Relaxed structures from a DFT study of an ordered monolayer of the phosphonic acid C7H9O3P (R-PO(OH)2 → RPO3H* + H*, R = benzyl, H* on a surface anion) on bare AlN(10-10)

They can include metastable forms, forms that only their symmetry keeps from distorting, and reference structures, such as a clean host or a free molecule. Many lattices were held, and may come from another functional. Learned potentials proposed many of the starting structures, and made any amorphous part.

A slab (24 Al, 14 C, 18 H, 24 N, 6 O and 2 P atoms), relaxed in rev-vdW-DF2 with the first 24 atoms held:
88
Lattice="8.2133 4.3864 0 -2.3426 4.3864 0 0 0 36" pbc="T T F"
N 0.482 2.393 1
N 3.22 3.856 1
N 5.958 5.318 1
Al 1.306 0.851 1.201
Al 4.044 2.313 1.201
Al 6.782 3.775 1.201
Al -1.162 2.178 1.763
Al 1.576 3.64 1.763
N -2.057 3.853 1.84
Al 4.313 5.102 1.763
N 0.681 5.315 1.84
N 3.419 6.777 1.84
N -0.898 1.683 3.64
N 1.839 3.146 3.64
N 4.577 4.608 3.64
Al -0.01 0.019 3.68
Al 2.728 1.481 3.68
Al 5.466 2.944 3.68
Al 0.197 2.927 4.512
Al 2.935 4.389 4.512
N -0.699 4.605 4.535
Al 5.672 5.851 4.512
N 2.039 6.067 4.535
N 4.776 7.529 4.535
Al 1.37 0.747 6.349
N 0.461 2.415 6.331
N 3.206 3.881 6.32
N 5.95 5.34 6.329
Al 4.104 2.207 6.356
Al 6.832 3.657 6.353
Al 1.554 3.681 7.196
N -2.066 3.876 7.241
Al 4.296 5.132 7.208
Al 7.036 6.579 7.247
N 0.666 5.352 7.264
N 3.402 6.799 7.269
N 1.771 3.102 8.973
Al 8.203 4.395 9.027
N 4.67 4.608 8.973
Al 2.803 1.5 9.104
N 7.319 6.055 9.076
Al 3.094 7.253 9.124
H 2.228 3.872 9.495
H 3.792 4.624 9.521
Al 0.172 2.942 9.927
N -0.704 4.602 9.9
N 4.824 7.479 9.883
Al 5.686 5.814 9.984
N 1.994 6.135 10.048
H -0.906 4.858 10.883
H 4.83 7.766 10.884
O 0.614 2.678 11.601
O 5.618 5.207 11.62
Al 1.996 6.121 11.873
O 2.283 4.445 12.463
O 3.086 7.275 12.639
O 2.755 1.996 12.707
P 1.644 3.062 12.692
O 7.659 4.119 12.694
P 6.165 4.27 12.762
H -0.313 3.464 13.887
H 5.696 6.148 14.118
C 0.643 2.994 14.183
H 0.423 1.913 14.304
H 4.453 4.897 14.278
C 5.546 5.065 14.27
H 3.169 2.823 15.316
H 3.237 6.917 15.397
C 1.154 3.602 15.462
C 6.184 4.606 15.556
C 2.462 3.398 15.922
H -0.76 4.508 15.911
C 6.095 3.28 16.006
H 6.907 6.578 16.04
C 0.261 4.327 16.264
C 6.857 5.536 16.36
C 2.858 3.888 17.168
C 4.308 7.295 17.231
H 3.88 3.712 17.513
C 0.652 4.805 17.515
C 7.419 5.167 17.583
H 4.228 6.259 17.563
C 1.952 4.583 17.972
C 4.972 8.235 18.025
H -0.061 5.365 18.124
H -0.285 1.537 18.189
H 2.262 4.962 18.949
H 5.411 7.933 18.979

A slab (24 Al, 14 C, 18 H, 24 N, 6 O and 2 P atoms), relaxed in rev-vdW-DF2 with the first 24 atoms held:
88
Lattice="8.2133 4.3864 0 -2.3426 4.3864 0 0 0 36" pbc="T T F"
N 0.482 2.393 1
N 3.22 3.856 1
N 5.958 5.318 1
Al 1.306 0.851 1.201
Al 4.044 2.313 1.201
Al 6.782 3.775 1.201
Al -1.162 2.178 1.763
Al 1.576 3.64 1.763
N -2.057 3.853 1.84
Al 4.313 5.102 1.763
N 0.681 5.315 1.84
N 3.419 6.777 1.84
N -0.898 1.683 3.64
N 1.839 3.146 3.64
N 4.577 4.608 3.64
Al -0.01 0.019 3.68
Al 2.728 1.481 3.68
Al 5.466 2.944 3.68
Al 0.197 2.927 4.512
Al 2.935 4.389 4.512
N -0.699 4.605 4.535
Al 5.672 5.851 4.512
N 2.039 6.067 4.535
N 4.776 7.529 4.535
Al 1.37 0.743 6.347
N 0.466 2.412 6.326
Al 6.834 3.669 6.346
N 3.203 3.878 6.335
N 5.949 5.348 6.327
Al 4.101 2.201 6.354
Al -1.171 2.203 7.235
Al 1.556 3.659 7.228
N -2.07 3.879 7.248
Al 4.294 5.145 7.209
N 3.404 6.816 7.248
N 0.666 5.332 7.251
Al -0.006 0.029 9.032
N -0.897 1.684 9.05
N 1.759 3.043 9.017
N 4.662 4.648 8.997
Al 5.409 2.895 9.084
Al 0.482 5.838 9.09
H 2.233 3.805 9.538
H 3.748 4.709 9.49
N -0.688 4.556 9.918
Al 5.69 5.891 9.938
N 2.057 6.063 9.943
N 4.78 7.536 9.895
Al 0.169 2.888 10.006
H -0.843 4.896 10.881
H 4.608 7.834 10.869
O 0.339 2.241 11.696
O 5.893 5.487 11.652
Al 2.033 6.009 11.782
O 1.873 4.135 11.859
O 4.567 3.442 12.171
O 2.662 1.746 12.519
P 1.545 2.809 12.525
P 4.853 4.853 12.63
O 3.626 5.775 12.734
H 0.76 0.452 13.816
H 6.576 4.161 14.015
C 1.128 3.184 14.239
H 0.343 3.96 14.2
C 5.698 4.796 14.221
H 6.084 5.806 14.429
H 2.036 3.709 14.6
H 2.526 6.611 14.636
C 0.629 0.754 14.859
C 0.763 2.097 15.217
C 4.931 4.247 15.397
C 4.587 2.887 15.458
H 6.079 7.522 15.518
C -2.048 4.18 15.818
C 4.602 5.069 16.482
H 4.848 6.132 16.452
C 3.931 2.371 16.575
C 0.545 2.454 16.557
H 1.328 5.697 16.603
H 0.65 3.501 16.853
C 0.068 0.158 17.143
C 0.193 1.5 17.51
C 3.963 4.548 17.609
C 3.626 3.195 17.66
H 5.667 8.175 17.883
H 3.72 5.21 18.444
H 0.015 1.807 18.545
H 3.119 2.784 18.537

A slab (24 Al, 14 C, 18 H, 24 N, 6 O and 2 P atoms), relaxed in rev-vdW-DF2 with the first 24 atoms held:
88
Lattice="8.2133 4.3864 0 -2.3426 4.3864 0 0 0 36" pbc="T T F"
N 0.482 2.393 1
N 3.22 3.856 1
N 5.958 5.318 1
Al 1.306 0.851 1.201
Al 4.044 2.313 1.201
Al 6.782 3.775 1.201
Al -1.162 2.178 1.763
Al 1.576 3.64 1.763
N -2.057 3.853 1.84
Al 4.313 5.102 1.763
N 0.681 5.315 1.84
N 3.419 6.777 1.84
N -0.898 1.683 3.64
N 1.839 3.146 3.64
N 4.577 4.608 3.64
Al -0.01 0.019 3.68
Al 2.728 1.481 3.68
Al 5.466 2.944 3.68
Al 0.197 2.927 4.512
Al 2.935 4.389 4.512
N -0.699 4.605 4.535
Al 5.672 5.851 4.512
N 2.039 6.067 4.535
N 4.776 7.529 4.535
Al 1.359 0.741 6.34
Al 4.106 2.209 6.342
N 0.46 2.413 6.329
N 3.214 3.885 6.323
N 5.943 5.345 6.343
Al 6.838 3.667 6.351
Al 1.565 3.663 7.211
Al 4.296 5.126 7.249
N 0.669 5.338 7.224
Al -1.175 2.2 7.256
N -2.072 3.881 7.261
N 3.403 6.809 7.266
Al 2.729 1.486 9.014
N 1.847 3.146 8.988
Al -0.007 0.028 9.061
N -0.901 1.688 9.082
Al 5.456 2.958 9.071
N 4.561 4.614 9.06
Al 0.233 2.937 9.94
N -0.681 4.586 9.888
N 2.04 6.056 9.891
N 4.785 7.523 9.919
Al 2.908 4.381 9.952
Al 5.657 5.847 9.967
H -0.747 4.888 10.883
H 1.779 6.218 10.892
H 4.715 7.812 10.917
O 0.703 2.587 11.587
O 2.883 3.907 11.643
O 5.701 5.351 11.641
P 2.062 2.769 12.378
O 0.517 5.881 12.388
O 7.632 4.178 12.799
P 6.436 5.076 12.992
H 6.191 7.259 13.338
H 4.81 3.437 13.578
O 6.799 6.49 13.601
H 0.528 3.688 13.899
C 1.595 3.432 14.002
C 5.2 4.337 14.085
H 2.115 4.395 14.111
H 4.369 5.066 14.139
H 1.043 0.743 14.308
C 1.459 1.195 15.211
C 1.814 2.552 15.207
H 2.765 6.317 15.316
C 5.717 3.994 15.465
H 6.379 5.993 15.949
C 3.247 7.071 15.947
H -0.983 3.748 16.34
C 6.275 4.967 16.306
C 2.321 3.113 16.384
H 2.591 4.172 16.396
C -0.714 4.807 16.358
C 3.667 6.739 17.236
C 2.479 2.345 17.539
C -0.203 5.378 17.527
C 6.697 4.636 17.593
H 3.554 5.715 17.6
C 4.224 7.715 18.063
H 7.139 5.409 18.228
H 2.887 2.804 18.443
H -0.063 4.764 18.421
H 4.557 7.454 19.071

A slab (16 Al, 7 C, 9 H, 16 N, 3 O and 1 P atoms), relaxed in rev-vdW-DF2 with the first 16 atoms held:
52
Lattice="5.4756 2.9243 0 -2.3426 4.3864 0 0 0 36" pbc="T T F"
N 0.482 2.393 1
N 3.22 3.856 1
Al 1.306 0.851 1.201
Al 4.044 2.313 1.201
Al -1.162 2.178 1.763
Al 1.576 3.64 1.763
N -2.057 3.853 1.84
N 0.681 5.315 1.84
N -0.898 1.683 3.64
N 1.839 3.146 3.64
Al -0.01 0.019 3.68
Al 2.728 1.481 3.68
Al 0.197 2.927 4.512
Al 2.935 4.389 4.512
N -0.699 4.605 4.535
N 2.039 6.067 4.535
Al 1.357 0.741 6.345
Al 4.106 2.209 6.343
N 0.459 2.415 6.336
N 3.215 3.886 6.331
Al 1.565 3.663 7.219
N 0.668 5.339 7.225
N -2.075 3.885 7.27
Al 4.297 5.125 7.264
Al 2.731 1.487 9.011
N 1.847 3.148 9.003
Al 5.458 2.955 9.078
N 4.565 4.615 9.097
Al 0.221 2.941 9.939
N -0.683 4.593 9.886
N 2.038 6.057 9.893
Al 2.902 4.385 9.975
H -0.699 4.903 10.88
H 1.765 6.218 10.892
O 0.657 2.609 11.605
O 2.849 3.928 11.683
O 0.487 5.86 12.301
P 2.039 2.753 12.364
H -0.49 1.478 13.464
H 0.761 3.96 13.967
C 1.567 3.211 14.051
C 0.095 1.155 14.33
H 2.431 3.693 14.536
H 2.153 6.607 14.521
C 1.152 1.956 14.794
C 5.287 2.853 14.934
C 1.878 1.521 15.911
C -1.793 3.887 16.041
H 2.704 2.133 16.286
C -0.769 4.695 16.537
H 3.471 5.844 16.506
H -0.185 4.371 17.402

A slab (16 Al, 7 C, 9 H, 16 N, 3 O and 1 P atoms), relaxed in rev-vdW-DF2 with the first 16 atoms held:
52
Lattice="-5.0804 2.9243 0 -0.3952 -5.8486 0 0 0 36" pbc="T T F"
N -4.994 -0.531 1
N -2.256 0.931 1
Al -4.17 -2.074 1.201
Al -1.432 -0.612 1.201
Al -1.557 -3.671 1.763
N -2.452 -1.996 1.84
Al -3.9 0.716 1.763
N -4.794 2.39 1.84
N -1.293 -4.165 3.64
N -3.636 0.221 3.64
Al -0.405 -5.829 3.68
Al -2.747 -1.443 3.68
Al -2.936 -4.384 4.512
Al -0.198 -2.921 4.512
N -3.832 -2.706 4.535
N -1.094 -1.244 4.535
Al -4.112 -2.181 6.343
Al -1.374 -0.718 6.344
N -5.004 -0.504 6.33
N -2.272 0.956 6.332
Al -1.573 -3.639 7.224
N -4.804 2.408 7.239
N -2.472 -1.959 7.258
Al -3.909 0.73 7.253
Al -0.406 -5.822 9.023
N -1.291 -4.16 9.002
Al -2.752 -1.436 9.068
N -3.639 0.224 9.086
N -3.829 -2.726 9.898
N -1.08 -1.254 9.892
Al -2.913 -4.376 9.951
Al -0.218 -2.931 9.961
H -4.058 -2.536 10.898
H -1.127 -0.955 10.888
O -0.236 -3.443 11.641
O -2.065 1.146 11.61
P -1.088 -4.549 12.387
O -5.428 -2.929 12.454
H -2.1 -2.887 13.733
C -1.599 -3.844 13.966
H -2.375 -4.536 14.33
H -4.991 1.219 14.283
C -0.503 -3.67 14.983
C -4.818 0.428 15.022
C -5.332 -1.758 15.919
H -0.452 0.249 15.891
C -3.836 0.587 16.004
H -3.268 1.519 16.052
C -4.336 -1.603 16.885
C -3.587 -0.426 16.933
H -4.155 -2.401 17.61
H -2.815 -0.295 17.694

A slab (16 Al, 7 C, 9 H, 16 N, 3 O and 1 P atoms), relaxed in rev-vdW-DF2 with the first 16 atoms held:
52
Lattice="5.4756 2.9243 0 -2.3426 4.3864 0 0 0 36" pbc="T T F"
N 0.482 2.393 1
N 3.22 3.856 1
Al 1.306 0.851 1.201
Al 4.044 2.313 1.201
Al -1.162 2.178 1.763
Al 1.576 3.64 1.763
N -2.057 3.853 1.84
N 0.681 5.315 1.84
N -0.898 1.683 3.64
N 1.839 3.146 3.64
Al -0.01 0.019 3.68
Al 2.728 1.481 3.68
Al 0.197 2.927 4.512
Al 2.935 4.389 4.512
N -0.699 4.605 4.535
N 2.039 6.067 4.535
Al 1.368 0.747 6.344
Al 4.094 2.203 6.344
N 0.476 2.424 6.333
N 3.196 3.877 6.334
Al -1.174 2.2 7.219
N -2.07 3.877 7.225
Al 1.56 3.663 7.264
N 0.663 5.347 7.27
Al -0.01 0.024 9.012
N -0.897 1.683 9.004
Al 2.721 1.493 9.076
N 1.83 3.155 9.096
N -0.7 4.591 9.891
N 2.052 6.057 9.886
Al 0.166 2.919 9.965
Al 2.957 4.404 9.952
H -0.962 4.765 10.888
H 2.046 6.371 10.881
O 3.378 4.11 11.631
O 0.143 2.431 11.658
O -2.31 4.373 12.314
P 4.773 4.225 12.367
H 3.648 2.133 13.7
H -1.516 2.894 13.877
C 4.417 4.824 14.022
H -0.078 2.066 14.507
C 3.22 2.611 14.585
C 3.526 3.947 14.883
H -0.176 5.21 15.166
C 2.383 1.866 15.42
C 2.974 4.511 16.044
H 3.187 5.558 16.282
C 1.836 2.441 16.569
C 2.141 3.768 16.881
H 1.175 1.859 17.216
H 1.712 4.238 17.77

A slab (40 Al, 14 C, 18 H, 40 N, 6 O and 2 P atoms), relaxed in rev-vdW-DF2 with the first 40 atoms held:
120
Lattice="-1.9475 10.235 0 -7.8182 1.4622 0 0 0 36" pbc="T T F"
N -2.256 0.931 1
N -7.336 3.856 1
N -4.598 5.318 1
N -1.861 6.78 1
N -6.941 9.704 1
Al -6.512 2.313 1.201
Al -3.774 3.775 1.201
Al -1.037 5.237 1.201
Al -6.117 8.161 1.201
Al -3.379 9.623 1.201
Al -1.162 2.178 1.763
N -4.794 2.39 1.84
N -2.057 3.852 1.84
Al -6.243 5.102 1.763
Al -3.505 6.564 1.763
N -7.137 6.777 1.84
N -4.399 8.239 1.84
Al -8.585 9.489 1.763
Al -5.847 10.951 1.763
N -9.48 11.163 1.84
N -0.898 1.683 3.64
N -5.979 4.608 3.64
N -3.241 6.07 3.64
N -8.321 8.994 3.64
N -5.583 10.456 3.64
Al -0.01 0.019 3.68
Al -5.09 2.944 3.68
Al -2.352 4.406 3.68
Al -7.433 7.33 3.68
Al -4.695 8.792 3.68
Al -2.541 1.465 4.512
N -6.175 1.681 4.535
N -3.437 3.143 4.535
Al -7.621 4.389 4.512
Al -4.884 5.851 4.512
N -8.517 6.067 4.535
Al -2.146 7.314 4.512
N -5.78 7.529 4.535
N -3.042 8.991 4.535
Al -7.226 10.238 4.512
N -2.263 0.951 6.323
Al -6.453 2.208 6.338
Al -3.713 3.667 6.34
N -7.357 3.882 6.326
Al -0.983 5.129 6.35
N -4.605 5.342 6.332
Al -6.064 8.055 6.341
Al -3.314 9.506 6.35
N -6.963 9.725 6.333
N -1.876 6.806 6.359
Al -3.905 0.732 7.222
Al -1.178 2.187 7.242
N -4.799 2.414 7.232
Al -6.259 5.129 7.21
N -4.425 8.254 7.228
N -9.479 11.205 7.237
N -2.074 3.876 7.263
Al -3.527 6.589 7.258
N -7.157 6.808 7.253
Al -8.598 9.527 7.258
Al -5.088 2.941 9.015
N -5.983 4.599 8.989
Al -7.424 7.345 9.05
Al -4.644 8.81 9.047
N -5.577 10.459 9.006
N -0.913 1.679 9.054
Al -2.359 4.384 9.064
N -3.258 6.035 9.116
N -8.303 8.999 9.109
Al -1.992 10.223 9.067
N -3.027 8.967 9.848
N -6.172 1.68 9.879
N -3.431 3.098 9.924
Al -7.614 4.367 9.898
Al -4.952 5.846 9.945
N -8.5 6.042 9.889
Al -2.199 7.399 9.864
N -5.765 7.536 9.88
Al -2.528 1.403 9.979
Al -7.182 10.279 9.959
H -6.307 1.967 10.865
H -3.621 3.352 10.91
H -8.618 6.297 10.884
H -5.785 7.832 10.878
O -7.304 3.953 11.582
O -5.197 5.367 11.623
O -2.47 0.947 11.684
O -6.733 10.16 11.659
H -8.862 9.419 12.29
H -3.345 6.974 12.436
P -5.345 10.153 12.433
P -6.097 4.403 12.484
C -8.993 8.348 12.484
O -4.818 8.754 12.546
C -2.461 6.335 12.568
C -7.864 7.583 12.835
H -6.867 8.026 12.815
O -5.329 3.246 13.028
C -2.593 4.998 12.99
H -3.572 4.533 13.091
C -8.005 6.275 13.303
C -1.477 4.254 13.351
H -1.608 3.223 13.695
C -6.821 5.472 13.772
H -4.003 1.726 13.863
C -5.662 10.915 14.049
H -6.01 6.129 14.129
H -6.34 1.307 14.187
H -2.746 0.656 14.58
H -7.112 4.802 14.599
C -6.734 10.189 14.82
C -8.061 10.639 14.764
H -2.289 8.83 15.354
C -9.074 9.941 15.424
H -5.408 8.673 15.6
C -6.44 9.035 15.56
C -7.453 8.341 16.224
C -8.775 8.788 16.153
H -1.751 6.776 16.664
H -7.21 7.442 16.797

A slab (40 Al, 14 C, 18 H, 40 N, 6 O and 2 P atoms), relaxed in rev-vdW-DF2 with the first 40 atoms held:
120
Lattice="-13.2937 -1.4621 0 -0.3952 -5.8486 0 0 0 36" pbc="T T F"
N -5.389 -6.379 1
N -13.207 -4.917 1
N -2.651 -4.917 1
N -10.469 -3.455 1
N -7.731 -1.993 1
Al -12.383 -6.46 1.201
Al -9.645 -4.998 1.201
Al -6.907 -3.536 1.201
Al -4.17 -2.074 1.201
Al -1.432 -0.612 1.201
N -10.665 -6.383 1.84
Al -4.295 -5.133 1.763
N -7.927 -4.92 1.84
Al -12.113 -3.671 1.763
Al -1.557 -3.671 1.763
N -5.19 -3.458 1.84
Al -9.376 -2.209 1.763
N -13.008 -1.996 1.84
N -2.452 -1.996 1.84
Al -6.638 -0.747 1.763
N -4.031 -5.627 3.64
N -11.849 -4.165 3.64
N -1.293 -4.165 3.64
N -9.112 -2.703 3.64
N -6.374 -1.241 3.64
Al -10.961 -5.829 3.68
Al -0.405 -5.829 3.68
Al -8.223 -4.367 3.68
Al -5.485 -2.905 3.68
Al -2.747 -1.443 3.68
N -12.045 -7.092 4.535
Al -5.674 -5.846 4.512
N -9.308 -5.63 4.535
Al -2.936 -4.384 4.512
N -6.57 -4.168 4.535
Al -10.754 -2.921 4.512
Al -0.198 -2.921 4.512
N -3.832 -2.706 4.535
Al -8.017 -1.459 4.512
N -1.094 -1.244 4.535
Al -12.328 -6.555 6.339
N -5.41 -6.357 6.331
Al -9.58 -5.102 6.338
N -2.668 -4.901 6.336
Al -6.842 -3.647 6.344
N -10.481 -3.431 6.328
Al -4.117 -2.185 6.348
N -7.735 -1.968 6.328
N -13.227 -4.884 6.35
Al -1.376 -0.731 6.354
N -10.677 -6.345 7.239
Al -4.313 -5.119 7.245
N -7.934 -4.902 7.243
Al -1.592 -3.654 7.25
Al -12.128 -3.626 7.227
Al -9.384 -2.173 7.204
N -2.48 -1.982 7.234
N -13.007 -1.95 7.235
N -5.213 -3.43 7.268
Al -6.641 -0.734 7.255
Al -10.958 -5.822 9.031
N -4.055 -5.65 9.027
Al -8.218 -4.346 9.018
N -9.105 -2.685 8.986
N -11.833 -4.164 9.066
N -1.311 -4.192 9.096
Al -5.473 -2.901 9.081
Al -2.716 -1.45 9.068
N -6.379 -1.24 9.091
Al -0.042 -0.012 9.066
Al -0.265 -2.82 9.762
N -1.081 -1.259 9.847
N -12.036 -7.097 9.879
N -9.297 -5.622 9.88
N -6.58 -4.177 9.922
Al -10.725 -2.894 9.907
N -3.808 -2.752 9.899
Al -8.038 -1.453 9.94
Al -5.669 -5.841 9.982
Al -2.971 -4.453 9.999
H -12.178 -6.835 10.87
H -9.39 -5.33 10.871
H -6.776 -3.952 10.918
H -3.799 -2.436 10.896
O -10.298 -3.202 11.573
O -8.094 -1.925 11.632
O -5.343 -6.145 11.691
O -3.128 -4.932 11.696
H -12.361 -4.082 12.335
P -3.93 -6.095 12.404
P -8.992 -2.941 12.434
O -2.856 -1.583 12.368
H -1.295 -3.727 12.633
C -12.419 -5.123 12.669
O -8.295 -4.228 12.73
C -0.37 -4.274 12.84
H -10.26 -5.31 12.886
C -11.232 -5.797 13.003
H -4.635 -3.113 13.01
C -0.415 -5.581 13.349
H -0.968 -0.263 13.447
C -10.885 -1.238 13.544
C -12.14 -1.841 13.725
C -5.242 -3.312 13.897
C -9.621 -1.992 13.87
H -6.177 -1.368 13.86
C -4.126 -5.589 14.137
H -12.194 -2.842 14.162
H -8.813 -1.306 14.165
H -3.109 -5.264 14.427
C -6.083 -2.316 14.398
C -5.122 -4.54 14.559
H -9.78 -2.714 14.687
H -3.916 -0.682 14.679
C -6.801 -2.532 15.576
C -5.885 -4.762 15.713
H -7.432 -1.74 15.988
H -5.807 -5.723 16.23
C -6.714 -3.764 16.225
H -7.283 -3.946 17.141

A slab (40 Al, 14 C, 18 H, 40 N, 6 O and 2 P atoms), relaxed in rev-vdW-DF2 with the first 40 atoms held:
120
Lattice="-1.9475 10.235 0 -7.8182 1.4622 0 0 0 36" pbc="T T F"
N -2.256 0.931 1
N -7.336 3.856 1
N -4.598 5.318 1
N -1.861 6.78 1
N -6.941 9.704 1
Al -6.512 2.313 1.201
Al -3.774 3.775 1.201
Al -1.037 5.237 1.201
Al -6.117 8.161 1.201
Al -3.379 9.623 1.201
Al -1.162 2.178 1.763
N -4.794 2.39 1.84
N -2.057 3.852 1.84
Al -6.243 5.102 1.763
Al -3.505 6.564 1.763
N -7.137 6.777 1.84
N -4.399 8.239 1.84
Al -8.585 9.489 1.763
Al -5.847 10.951 1.763
N -9.48 11.163 1.84
N -0.898 1.683 3.64
N -5.979 4.608 3.64
N -3.241 6.07 3.64
N -8.321 8.994 3.64
N -5.583 10.456 3.64
Al -0.01 0.019 3.68
Al -5.09 2.944 3.68
Al -2.352 4.406 3.68
Al -7.433 7.33 3.68
Al -4.695 8.792 3.68
Al -2.541 1.465 4.512
N -6.175 1.681 4.535
N -3.437 3.143 4.535
Al -7.621 4.389 4.512
Al -4.884 5.851 4.512
N -8.517 6.067 4.535
Al -2.146 7.314 4.512
N -5.78 7.529 4.535
N -3.042 8.991 4.535
Al -7.226 10.238 4.512
N -2.274 0.959 6.323
Al -6.451 2.208 6.343
Al -3.724 3.669 6.347
N -7.339 3.885 6.337
Al -0.984 5.129 6.341
N -1.887 6.797 6.331
Al -3.322 9.518 6.337
N -6.945 9.727 6.322
N -4.615 5.345 6.357
Al -6.053 8.042 6.355
Al -3.911 0.732 7.238
Al -1.177 2.203 7.212
N -2.081 3.882 7.248
N -7.167 6.79 7.23
N -4.395 8.278 7.24
Al -8.595 9.508 7.207
N -9.488 11.187 7.226
N -4.809 2.42 7.266
Al -6.259 5.132 7.271
Al -3.52 6.596 7.267
Al -0.008 0.009 9.013
N -0.902 1.669 8.989
Al -2.355 4.405 9.044
Al -7.402 7.348 9.047
N -8.324 9.003 8.981
N -5.578 10.456 9.047
Al -5.088 2.942 9.069
N -5.975 4.6 9.134
N -3.239 6.067 9.123
Al -4.723 8.761 9.065
N -5.803 7.555 9.847
Al -2.528 1.434 9.911
N -6.164 1.642 9.889
N -3.42 3.112 9.911
N -8.506 6.04 9.882
Al -4.955 5.994 9.942
N -3.022 8.971 9.906
Al -7.207 10.18 9.933
Al -7.66 4.355 9.95
Al -2.09 7.322 9.95
H -6.363 1.886 10.875
H -3.426 3.364 10.918
H -8.676 6.332 10.861
H -3.182 9.298 10.876
O -2.154 1.038 11.611
O -7.745 3.683 11.607
O -1.453 6.942 11.57
O -7.182 9.833 11.663
H -5.567 4.287 12.328
H -3.316 5.417 12.261
P -1.296 2.102 12.407
C -4.228 6.005 12.417
O -2.001 3.431 12.51
C -5.481 5.366 12.489
P -8.396 9.332 12.516
C -4.141 7.365 12.784
H -3.18 7.877 12.811
C -6.612 6.086 12.912
H -7.583 5.599 12.99
O -9.197 10.433 13.133
C -5.266 8.065 13.187
C -6.515 7.429 13.271
H -5.175 9.117 13.464
H -0.126 0.576 13.793
C -7.707 8.197 13.758
C -0.84 1.392 13.997
H -8.529 7.531 14.068
H -3.429 2.376 14.254
H -8.109 3.66 14.522
H -7.426 8.833 14.613
C -1.982 0.882 14.849
C -3.243 1.497 14.878
H -2.742 9.483 15.603
C -4.26 0.991 15.689
H -5.243 1.469 15.684
C -3.711 9.987 15.651
C -4.723 9.491 16.473
C -5.975 10.11 16.497
H -4.536 8.609 17.09
H -6.769 9.721 17.14
